First-principles data

Calculations on Rb3LiSi4 (space group Pnma) with r2SCAN shifted to the HSE06 gap yield a refractive index at long wavelengths of 2.64, an electronic permittivity of 6.98, a refractive index at 589 nm of 3.33, a birefringence at long wavelengths of 0.100, a birefringence at 589 nm of 0.401 and an onset of direct absorption at 1 per μm of 2.14 eV.

Calculations on BaPd5Sn3 (space group Cmcm, orthorhombic) with DFT-r2SCAN yield an interband ε2 (3 eV) of 7.8 and an interband ε2 (5 eV) of 5.5.

Calculations on FrIrCl6 (space group R-3m) with r2SCAN+rVV10 yield an electrons per atom (filled shells, Ir 5d) of 6.9, a band centre from the Fermi level (filled shells, Ir 5d) of -3.88 eV, an electrons per atom (filled shells, Cl 3p) of 5.3 and a band centre from the Fermi level (filled shells, Cl 3p) of -2.28 eV.

With DFT-r2SCAN, we obtain for MgZr2Au (space group P4mm, tetragonal) an electrons per atom (filled shells, Zr 4d) of 3.1, a band centre from the Fermi level (filled shells, Zr 4d) of -1.56 eV, an electrons per atom (filled shells, Au 5d) of 9.7 and a band centre from the Fermi level (filled shells, Au 5d) of -5.25 eV.

With DFT-r2SCAN, we obtain for HfTi2Nb3 (space group P-1) a formation energy of 0.1 eV/atom.

With r2SCAN+U, we obtain for NiV11O18 (space group P1, triclinic) a net magnetic moment of 0.6 μB/atom.

Calculations on Rb4Na2BiSb (space group P-6m2) with r2SCAN+rVV10 yield a quadrupole coupling size (Sb) of 17.5 MHz and a highest NQR line (Sb) of 5.25 MHz.

Calculations on C15H11AsOS2 (space group Cc) with r2SCAN + spin-orbit coupling yield a valence spin splitting of 0.00 meV and a conduction spin splitting of 0.00 meV.

Calculations on La3Cu4 (space group Cmcm, orthorhombic) with DFT-r2SCAN yield a bulk modulus of 62 GPa.

Calculations on Mg2Pd3Ag3 (space group Pmmm, orthorhombic) with DFT-r2SCAN (remark: metallic, and in good metals electrons carry most of the heat) yield a bulk over shear modulus of 2.39, a longitudinal sound speed of 4.50 km/s, a transverse sound speed of 2.33 km/s, a mean sound speed of 2.61 km/s, a Debye temperature of 308 K and a minimum lattice thermal conductivity of 0.80 W/(m K).

With DFT-r2SCAN, we obtain for Ti6TaBi (space group Amm2, orthorhombic) a mean Bader basin volume (Ti) of 14.8 Å³, a mean Bader basin volume (Ta) of 27.8 Å³ and a mean Bader basin volume (Bi) of 29.7 Å³.

With DFT-r2SCAN, we obtain for V2Ni3Pt (space group Pmm2, orthorhombic) a plasma frequency of 3.56 eV, a rms Fermi velocity of 2.78 ×10⁵ m/s, a resistivity times mean free path of 11.7 ×10⁻¹⁶ Ω m², a lowest plasma frequency of 1.70 eV, a highest plasma frequency of 4.54 eV and a resistivity times mean free path along best axis of 6.89 ×10⁻¹⁶ Ω m².

Calculations on ZrPtZn2 (space group Cmcm) with DFT-r2SCAN yield a formation energy of -0.6 eV/atom.

Calculations on Tl2Ca4O6(CO3) (space group Imm2, orthorhombic) with DFT-r2SCAN yield a mean Bader charge (Tl) of 1.49 e, a mean Bader charge (Ca) of 1.61 e, a mean Bader charge (C) of 2.38 e and a mean Bader charge (O) of -1.31 e.

With DFT-r2SCAN, we obtain for Mg3Ga3Sn (space group P63/m) a nearest neighbours (Ga–Ga) of 2.82 Å, a nearest neighbours (Mg–Ga) of 2.85 Å and a nearest neighbours (Mg–Sn) of 3.06 Å.

Calculations on BaLaCuS3 (space group Pnma) with r2SCAN+rVV10 yield a mean Bader basin volume (Ba) of 26.1 Å³, a mean Bader basin volume (La) of 20.8 Å³, a mean Bader basin volume (Cu) of 14.0 Å³ and a mean Bader basin volume (S) of 29.0 Å³.

With DFT-r2SCAN, we obtain for Sc4ZnC2Bi (space group P-6m2) a field gradient Vzz (Bi) of -78.9 ×10²¹ V/m², a field gradient's asymmetry (Bi) of 0.00, a quadrupole coupling size (Bi) of 805 MHz and a highest NQR line (Bi) of 134 MHz.

With DFT-r2SCAN, we obtain for Ti2Ni2Sn (space group P4/mbm, tetragonal) a plasma frequency of 3.34 eV, a rms Fermi velocity of 3.34 ×10⁵ m/s, a resistivity times mean free path of 15.9 ×10⁻¹⁶ Ω m², a lowest plasma frequency of 2.17 eV, a highest plasma frequency of 4.91 eV and a resistivity times mean free path along best axis of 8.15 ×10⁻¹⁶ Ω m².

Calculations on La2Co3RuSi4 (space group P-4m2) with DFT-r2SCAN yield a log moment slope with log volume of 1.84 and a hydrostatic bulk modulus of 112 GPa.

Calculations on B2 ZrCu with DFT-r2SCAN yield an interband ε2 (0.5 eV) of 48, an interband ε2 (0.75 eV) of 53, an interband ε2 (1 eV) of 40, an interband ε2 (1.25 eV) of 24, an interband ε2 (1.5 eV) of 18 and an interband ε2 (2 eV) of 13.

Calculations on Rb3PtO2 (space group Pnnm) with r2SCAN+rVV10 yield a mean Bader basin volume (Rb) of 26.5 Å³, a mean Bader basin volume (Pt) of 33.8 Å³ and a mean Bader basin volume (O) of 16.6 Å³.

With DFT-r2SCAN, we obtain for Na2Pb2MgO6 (space group C2/m, monoclinic) a field gradient Vzz (Mg) of -1.63 ×10²¹ V/m², a field gradient's asymmetry (Mg) of 0.55, a quadrupole coupling size (Mg) of 7.85 MHz and a highest NQR line (Mg) of 2.24 MHz.

Calculations on NaBiSnCl6 (space group P-31c) with r2SCAN+rVV10 yield a formation energy of -1.4 eV/atom.

With DFT-r2SCAN, we obtain for BaAu2SnSi (space group P4/nmm, tetragonal) a bulk modulus of 76 GPa.